DFT results

Within PBEsol on HSE06 bands with spin–orbit coupling, electron transport in ordered Hf₀.₅Zr₀.₅O₂ (Cmmm) (remark: The power factor isn't converged with the carriers' mesh of wavevectors) is found to have a transport effective mass along the a axis at 300 K of 0.59 mₑ, a conductivity effective mass along b at 300 K of 12 mₑ and a conductivity effective mass along the c axis at 300 K of 0.70 mₑ.